## hexagonal BaCaAs₂ (P6̄m2)
r²SCAN+rVV10 results
remark: doubtful: it includes the strain energy of another functional's geometry
energy of formation: -1.29 eV per atom